DFT results

HISS run on V_O near the SiO2/Si0.75Ge0.25(110) interface, Si0.75Ge0.25 strained to Si, 2.4 Å from interface 1 in a-SiO2, coordinated by 2 Si (remark: one site in one model; one charge is only metastable; the same calculation in HSE06 missed its lab check) finished: +1/0 trap level above the Si0.75Ge0.25 valence band edge = -2.41 eV
HSE06 run on beta-Si3N4, defect pair of Si-site B and Si-site Mg, most stable geometry for each charge state (remark: the supercell may bias an open shell's anisotropy; not checked against measurements) finished: minimum principal component of the elastic dipole tensor for q = 0 (positive = expansive) = -10.5 eV, intermediate eigenvalue of the elastic dipole tensor in charge state 0 (positive for lattice expansion) = 11.7 eV, largest principal value of the elastic dipole tensor in charge state 0 (positive for lattice expansion) = 19.9 eV
HSE06 ΔSCF on r2SCAN+rVV10 geometries run on hydroxylated monoclinic HfO2 (-111) facet with 2.3 terminal OH and 2.3 μ-OH groups per nm², C atom (in C12H30N4W; bonded to 3 H and N; C-N 1.48 Å) of reacted W(NtBu)2(NMe2)2 (turned into C12H31N4OW (with OH from the slab, on Hf and O)), surface coverage 0.57 nm⁻² (remark: not checked against measurements; other products may be lower) finished: ΔBE C 1s (ref. C bonded to 3 H and N in gaseous W(NtBu)2(NMe2)2) = -1.25 eV
r2SCAN run on cubic ZnS, Zn-site Ag, net spin moment: 2 μB for charge +1, 1 μB for charge 0 (remark: one charge would lose its carrier to a band; depends on the cell's size) finished: generalised configuration coordinate offset ΔQ between the +1 and 0 charge states = 1.48 amu^½ Å, largest atomic displacement between the +1 and 0 charge states = 0.06 angstrom
r2SCAN run on N_O + H near the interface of amorphous HfO2 on amorphous InGa3Zn2O8, within non-crystalline InGa3Zn2O8, 0.6 Å from interface no. 1 (remark: one site in one model; the passivant doesn't stay bonded at the defect; this method missed its lab check) finished: O-H bond length, charge state +6 = 0.968 angstrom, harmonic wavenumber of the O-H stretching vibration for charge state +6 = 3701 cm-1, anharmonic ν(O-H), q = +6 = 3517 cm-1, O-D stretch frequency in the harmonic approximation, charge state +6 = 2695 cm-1, anharmonic ν(O-D), q = +6 = 2597 cm-1
r2SCAN+rVV10 run on organosilicate glass (SiCOH) with CH2 as a quarter of its bridges (modelled as Si32C16O48H32), reaction Si-C + HBr → Si-Br + H-C of one molecule with one Si-C bond, at one 1.85 Å bond picked as typical, with the attacked Si bonded to 2 O and 2 C, and the leaving C to 2 H and 2 Si at angles of 109°, 109° and 110° to the bond, before the molecule comes (remark: the glass is a bond-switching model) finished: Bader charge on Si at the site of attack = 3.03 e, Bader charge of the leaving carbon = -1.49 e
r2SCAN-D4/SMD//B3LYP-D4 run on aqueous-phase oxidation of Al(OH)2(H2O)-PH2 (a model cluster for AlP) with Br2 at the Al-P bond, reactants plus 3 explicit H2O, etchant conc. 1 M, multistep oxidative route (remark: this method missed its lab check; includes the metal's uptake of water; the metal may hold too few waters) finished: ΔG of the reactant complex vs. separated reactants (25 °C) = -3.5 kJ/mol, Gibbs energy of the intermediate relative to the separated reactants (with the bond whole and no new group other than water on the metal after the oxidant has split, 25 °C) = -201.5 kJ/mol, Gibbs free energy of the product complex relative to the separated reactants at 25 °C = -348.0 kJ/mol
rev-vdW-DF2 run on bare CoSi2(111), ending in a Si-Co-Si trilayer, ordered monolayer of the amine C6H7N (R-NH2 → RNH2*, R = phenyl), surface density 4.1 molecules per nm², 2 in each cell (remark: not checked against measurements) finished: work function of the unfunctionalized surface = 5.30 eV
rev-vdW-DF2 run on Al(CH3)2Cl* → Al(CH3)Cl* + CH3* on acac-precovered (2.4 nm⁻²) Al/Ni-terminated NiAl(110), 1.64 nm² cell, acac: acetylacetonate (remark: this method missed its lab check on clean surfaces' barriers; the saddle has no imaginary mode on a rigid slab) finished: E_a from the adsorbed reactant = 0.52 eV, E_TS relative to the gas-phase reactant = -0.56 eV
r2SCAN with HSE06 band edges run on cubic ordered Ga0.875Al0.125As (F-43m), Ga-site Sc, ordered-alloy host, defect on the 24g Wyckoff position with 4 As neighbours (mean distance 2.46 Å), growth extreme that favours the defect, μ_Sc − μ_Sc(elemental) = -3.19 eV, μ_Ga − μ_Ga(elemental) = -0.9 eV (remark: not checked against measurements) finished: defect formation energy at the valence band maximum (q = 0) = 1.61 eV, midgap formation energy = 1.61 eV
r2SCAN run on 4H-SiC (P63mc), Al on Si's site next to N on C's site, in its lowest form at each charge (remark: not checked against measurements) finished: minimum principal component of the elastic dipole tensor for q = 0 (positive = expansive) = -0.3 eV, intermediate eigenvalue of the elastic dipole tensor in charge state 0 (positive for lattice expansion) = 0.8 eV, largest principal value of the elastic dipole tensor in charge state 0 (positive for lattice expansion) = 1.5 eV
r2SCAN run on a-InZnO (In:Zn = 5:1), O atom (bonded to 3 In and 1 Zn; 3.11 Å from the defect) at an O vacancy holding one H (charge +1; as H on metal; the missing O was bonded to 3 In; nearest metals In at 2.0 Å, In at 2.3 Å, In at 2.3 Å, Zn at 3.0 Å and In at 3.4 Å) (remark: not checked against measurements; a learned potential made the glass; without the cell's charged background, about 0.2 eV higher per unit of positive charge; with the core hole its sign may differ) finished: initial-state ΔBE(O 1s) vs. the O mean in the defect-free film = 0.46 eV, change in the atom's initial-state O 1s binding energy on introducing the defect = 0.11 eV
HSE06 on r2SCAN geometries run on amorphous In-Ga-Zn oxide (In:Ga:Zn = 1:4:1), O atom (bonded to 3 Ga; 2.65 Å from the defect) at an O vacancy (charge 0; the missing O was bonded to 1 In, 2 Ga and 1 Zn; nearest metals Ga at 1.5 Å, Zn at 1.7 Å, Ga at 2.3 Å, In at 2.3 Å and Ga at 3.5 Å) (remark: such values missed their lab check; a learned potential made the glass) finished: ¹⁷O quadrupole coupling constant (C_Q) = 4.89 MHz
DD-r2SCAN run on ordered Hf0.5Zr0.5O2 (Pc), defect pair of Zr-site Y and an interstitial H atom, spin magnetic moments of 1 and 0 μB in charge states +1 and 0, respectively, metastable in charge state 0 (remark: the same atoms are lower as another defect; the host also self-traps holes; such values missed their lab check) finished: vertical hole photoionization energy of the defect in charge state +1 = 2.26 eV
r2SCAN ΔSCF on r2SCAN+rVV10 geometries run on α-cristobalite SiO2(101) with 4.9 single silanols per nm², C atom (in C12H21O5Ti; bonded to 3 C and Ti; C-C 1.46 to 1.53 Å, C-Ti 2.18 Å) of the adsorbed product of the step O-Ti(C5Me5)(OMe)2* + O3 → O-Ti(OMe)2(C5Me5O3)* (earlier: Ti(C5Me5)(OMe)3 binds at O-H and loses OMe as MeOH), coverage 0.61 per nm² (remark: its lab check passed, but had no case like this; the product may have lower forms) finished: BE(C 1s) relative to E_vac of the surface prior to adsorption (single-line experimental calibration) = 289.51 eV
RPBE//rev-vdW-DF2 run on surface reaction MoCl5* + SiH3* → MoCl4* + SiH3Cl* on the mixed Mo/Si-terminated (110) surface of tetragonal MoSi2 finished: ΔE‡ from the separately adsorbed reactants = 0.66 eV
r2SCAN with semicore states run on a-InZnO (In:Zn = 1:5), O atom (bonded to 2 In and 2 Zn at 1.91 to 2.20 Å), quenched sample no. 4, free of defects (remark: such values missed their lab check; a learned potential made the glass; the sign means little, as η is near 1) finished: ¹⁷O quadrupole coupling constant (C_Q) = 1.19 MHz
RPBE on r2SCAN geometries run on V2N (P-31m), Cd migration by the vacancy mechanism, on V's site, paired with a vacancy of V (remark: the same calculation in r2SCAN missed its lab check) finished: activation energy for diffusion with a frozen-in vacancy concentration = 2.18 eV
HSE06 on r2SCAN geometries run on a-InGaO (In:Ga = 1:5), H atom (neighbours Ga at 1.64 Å (which has 3 O), Ga at 1.79 Å (4 O); nearest O at 2.49 and 2.70 Å) at an O vacancy holding one H (charge +1; as H on metal; the missing O was bonded to 1 In and 2 Ga; nearest metals Ga at 1.7 Å, Ga at 1.8 Å, In at 2.6 Å, Ga at 3.3 Å and In at 3.7 Å) (remark: such values missed their lab check, which had only other elements; a learned potential made the glass) finished: quadrupolar coupling C_Q(²H) = 0.104 MHz, quadrupolar asymmetry = 0.02
LAK on r2SCAN geometries run on a-InZnO (In:Zn = 1:3), O atom (bonded to 1 In and 2 Zn; 2.72 Å from the defect) at interstitial H (charge +1; as a hydroxyl; nearest metals Zn at 2.2 Å, Zn at 2.5 Å, In at 2.7 Å, In at 2.8 Å and Zn at 2.8 Å) (remark: such values missed their lab check; a learned potential made the glass) finished: ¹⁷O quadrupole coupling constant (C_Q) = 3.34 MHz
PBEsol on rescaled r2SCAN geometries run on cubic ruthenium silicide RuSi (Pm-3m), V_Ru–He complex, He coordinated by 8 Si and 6 Ru, vacancy formation energy included, He referenced to He gas and removed Ru to elemental Ru (remark: not checked against measurements) finished: E_sol (no ZPE) = 3.60 eV, zero-point-corrected dissolution energy (zero-point term from r²SCAN) = 3.72 eV
r2SCAN run on single Br atom inserted into amorphous TiSi, one periodic cell, energetically preferred site, d(Ti) = 2.56, 2.58, 2.61, 2.62, 2.77, 2.83 Å, ZPE-uncorrected (remark: not checked against measurements; a site's energy may be too low, if the glass itself settled; a most stable site has a host atom moved to another place, and a lower one may have been missed; a learned potential made the glass) finished: dissolution energy per atom from gaseous Br2 at the most stable site = 0.37 eV
RPBE//rev-vdW-DF2 run on Al(N(CH3)2)3 adsorbed on Al/Cu-terminated η2-CuAl(001) (axes b < c < a) (remark: the same calculation in rev-vdW-DF2 missed its lab check on binding energies) finished: ΔG_ads (harmonic approximation, 200 °C, 10 Pa) = 0.17 eV, ΔG_ads (harmonic approximation, 300 °C, 10 Pa) = 0.47 eV, ΔG_ads (harmonic approximation, 400 °C, 10 Pa) = 0.77 eV
RPBE//rev-vdW-DF2 run on the reaction Cu(hfac)(vtms)(g) + 1/2 CH3CH(CH3)OH(g) → Cu(s) + Hhfac(g) + vtms(g) + 1/2 CH3C(CH3)O(g), Hhfac: hexafluoroacetylacetone (enol), hfac: hexafluoroacetylacetonate, vtms: vinyltrimethylsilane, SiC5H12 (remark: this method missed its lab check, putting depositions too far uphill) finished: electronic reaction energy ΔE_r = 0.18 eV, Gibbs free energy change at 200 °C for gaseous reactants and products each at 1 bar = -0.80 eV, Gibbs free energy change at 300 °C for gaseous reactants and products each at 1 bar = -0.99 eV, Gibbs free energy change at 400 °C for gaseous reactants and products each at 1 bar = -1.17 eV
PBEsol on HSE06 geometries run on diamond cubic Si (Fd-3m), Sn on Si's site next to interstitial Cr, charge +1, spin 5/2, about C2v symmetry, nucleus: Si with 4 Si at 2.32 to 2.36 Å, 4.83 Å from the atom with the most spin, mean of 2 alike (remark: the isotropic part lacks core polarization) finished: ²⁹Si isotropic hf coupling (A_xx + A_yy + A_zz)/3 = -4.28 MHz, ²⁹Si anisotropic HFCC A_aniso (A∥ = A_iso + 2A_aniso) = -0.52 MHz
BEEF-vdW on rev-vdW-DF2 geometries run on bare Rh(111), ordered monolayer of the phosphonic acid C11H25O4P (R-PO(OH)2 → RPO3H* + ½ H2, R = 11-hydroxyundecyl), 3.22 molecules per nm², 1 per cell (remark: this kind of calculation missed its lab check; such changes were mostly too negative) finished: work function difference (coated minus uncoated) = -0.79 eV
HSE06 run on β-Ga2O3, defect pair of Ga-site Li and Ga-site Zn, charge 0, spin 1/2, on the Ga site with 4 O at a mean 1.84 Å and the Ga site with 4 O at a mean 1.84 Å, about C1 symmetry, nucleus: Ga with 4 O at 1.83 to 1.86 Å, 3.2 Å from the atom with the most spin finished: ⁶⁹Ga quadrupole coupling constant = -15.3 MHz, η_EFG = 0.85, ∫(ρ↑ − ρ↓) dV over the atom's Voronoi cell = -0.003 electrons, s-projected spin magnetization within the atom's PAW sphere = -0.002 electrons, p-orbital spin population in the atom's PAW sphere = -0.003 electrons, d-orbital spin population in the atom's PAW sphere = 0.002 electrons
r2SCAN+rVV10 run on +3.0% in-plane-strained GaAs(110) with no spectator adsorbates, reaction CH3* + H* → CH4(g) (recombinative desorption) at two bonded surface atoms (Ga-CH3 and As-H), in-plane supercell area 1.44 nm² finished: Bader charge of the reacting As atom at the transition state = -0.57 e, Bader charge of the reacting Ga atom at the transition state = 0.86 e, Bader charge of the reacting H atom at the transition state = 0.01 e, Bader charge of the reacting C atom at the transition state = -0.39 e
HSE06 on r2SCAN+rVV10 geometries run on Pca2₁ ZrO2, in-plane cell vectors of the polar phase's (011) plane scaled by -1% biaxial strain, own orientation of lowest energy (remark: not checked against measurements) finished: shift of the highest occupied level from its position in the polar Pca2_1 film, using anion alignment = 0.00 eV, CBO with respect to the polar Pca21 film, aligned at the anions = 0.00 eV
rev-vdW-DF2 run on a bilayer of GaSe-type Ga2SSe (S-Ga-Ga-Se from the bottom) on GaSe midway between AbbA BccB and AbbA CaaC stacking, sites lettered from the bottom, anions in capitals, strained to a common lattice (remark: not checked against measurements; sensitive to the choice of valence shells) finished: energy difference ΔE from the AbbA BccB stacking order = 15.93 meV per unit cell, vertical distance between the nearest atomic planes of adjacent layers = 3.283 angstrom
optB88-vdW//rev-vdW-DF2 run on cyclo[C(CH)CCHCHCH] adsorbed on Si-terminated PtSi(011) (axes b < a < c) precovered with 15.8 Si per nm², slab cell with a surface area of 1.58 nm² (remark: the same calculation in rev-vdW-DF2 missed its lab check on clean surfaces; the surface itself rearranges; the search may have missed a lower arrangement of the layer) finished: formation energy relative to CH4(g) and H2(g) = 6.57 eV, ΔE_ads relative to the clean surface (positive = weaker adsorption) = 0.03 eV
RPBE on rescaled r2SCAN geometries run on hexagonal Ti3SiC2 (P63/mmc), interstitial H atom, 1 bar H2 atmosphere, in the absence of compound formation (remark: not checked against measurements) finished: log10 of the hydrogen solubility (atoms per host atom) at 100 °C = -10.4, log10 of the hydrogen solubility (atoms per host atom) at 400 °C = -7.3, log10 of the hydrogen solubility (atoms per host atom) at 800 °C = -5.8